Simulation summary

Within RPBE at r2SCAN's lattice, the C–C complex (C_Si–C_Si) in beta-Si3N4 (charge -2, Cs symmetry) (remark: further local modes may be missing) is found to have a ⟨d(C–N)⟩ (other C of the defect pair, 3 neighbors, 84-site cell, 1 k-point) of 1.474 angstrom and an interatomic distance d_C–N averaged over 3 N atoms adjacent to one member of the defect's C pair (single-k-point calculation, 84-site supercell) of 1.475 angstrom.